Computed values

Within HSE06-D3(BJ)//r2SCAN+rVV10 with a ωB97M-V cluster correction, the etch step (*O)SiCl3 + HCl(g) + H2O(g) → *OH + H2O(g) + SiCl4(g) (HCl breaking the last Si-O back bond, with H2O as the proton's relay; once the site has reacted with 2 HCl) on amorphous SiO2 with a surface OH density of 4.1 nm⁻² (at the Si atom initially bonded to one O (1.61 Å) and three Cl (2.01, 2.03, 2.04 Å), 1.61 Å bond cleaved, 1.45 nm² surface cell) (remark: r2SCAN+rVV10 missed its lab check on barriers; one patch of a glass that a learned potential made; one site of one small amorphous model; the surface is metastable, as it has a lower form) is found to have an E(TS) − E(separated reactants) of 0.28 eV and an Ea,rev (from adsorbed products) of 0.57 eV. Within r2SCAN-D4//PBE0-D3(BJ), the gas-phase reaction Ga(NEtMe) → Ga(NHMe) + C2H4 (remark: not checked against measurements) is found to have a reaction enthalpy change, ΔH_rxn (298 K) of 89.5 kJ mol⁻¹. An aluminum dopant on a tin site in tetragonal rutile SnO2 (charge -1, defect conc. 1E20 cm-3, w/o free-carrier scattering) was studied in PBEsol (partly with r2SCAN force constants) + T-matrix and Boltzmann transport (remark: the same calculation in r2SCAN missed its lab check on dopants that give free carriers), where its average phonon-defect relaxation rate 1/τ at 1.5 THz, mass mismatch only equals 0.50 ns⁻¹, its average phonon-defect relaxation rate 1/τ at 2 THz, mass mismatch only equals 1.7 ns⁻¹, its average phonon-defect relaxation rate 1/τ at 3 THz, mass mismatch only equals 10 ns⁻¹, its average phonon-defect relaxation rate 1/τ at 4 THz, mass mismatch only equals 35 ns⁻¹, its average phonon-defect relaxation rate 1/τ at 6 THz, mass mismatch only equals 48 ns⁻¹ and its average phonon-defect relaxation rate 1/τ at 8 THz, mass mismatch only equals 63 ns⁻¹. the FeF4(H2O)2²⁻ ion in water solution (octahedrally coordinated, four unpaired electrons, S = 2) was studied in ωB97M-V/SMD//B3LYP-D4 with 12 explicit outer waters (remark: a structure keeps a stray imaginary mode), where its combined IAO charge of all outer-sphere H2O molecules equals -0.49 e. Intact adsorbed N2H4 on pristine Mo(110) (coverage = 0.89/nm2) was studied in r2SCAN on r2SCAN+rVV10 geometries, where its work function Φ of the adsorbate/substrate system equals 3.51 eV. A nitrogen dopant on an oxygen site in monoclinic HfO2 (P21/c, monoclinic) (at the O site with 3 Hf neighbors (average distance 2.08 Å), spin moment 1 μB in the +4 charge state and 0 μB in the +3 charge state, with the +3 charge state in a metastable structure) was studied in DD-r2SCAN (remark: it has rearranged away from the named sites; one charge is never the lowest (negative U); the host also self-traps holes; such values missed their lab check), where its vertical optical emission energy, defect to valence band, charge +3 before capture equals 0.26 eV and its vertical absorption energy for exciting a valence band electron to the defect at charge +4 equals 3.96 eV. Within harmonic transition-state theory on optB88-vdW//rev-vdW-DF2, the surface reaction NH3(ads) + O(ads) → NH2(ads) + OH(ads) on Ru(0001) bearing 7.9 preadsorbed O per nm² (A = 1.02 nm²) (remark: the same calculation in rev-vdW-DF2 missed its lab check on clean surfaces' barriers; a lower minimum lies just before the saddle; no saddle was found on the path) is found to have a common logarithm of the rate constant of the forward reaction in s⁻¹ per site, at 200 °C and unit coverages of 3.1, a common logarithm of the rate constant of the forward reaction in s⁻¹ per site, at 300 °C and unit coverages of 5.2 and a common logarithm of the rate constant of the forward reaction in s⁻¹ per site, at 400 °C and unit coverages of 6.7. Within RPBE//r2SCAN+rVV10, the reaction SnH4(g) → SnH3* + H* (dissociative adsorption; SnH3 goes to the Ge atom and H to the Si atom) at the two atoms of one dimer (bare Si and bare Ge) on clean Si(001)-2×1 (2.36 nm² cell) (remark: r2SCAN+rVV10 missed its lab check on barriers; a barrierless path may exist) is found to have an activation energy with respect to the adsorbed reactant of 0.10 eV, an apparent activation energy (TS relative to the separated reactants) of -0.13 eV and an activation energy of the reverse reaction of 1.47 eV.